Computed values

With r2SCAN+U, we obtain for Zn2FeScO5 (P3m1) a net moment of 0.00 μB/atom.